DFT results

* ordered RuGe0.75Si0.25 [R3], Bi dopant on a Si site, 1 in 4: r2SCAN lattice constant a 6.895 Å, lattice constant c 8.429 Å, mean distance from the doped site to its 4 nearest neighbours 2.633 Å, change in volume per atom 3.228 %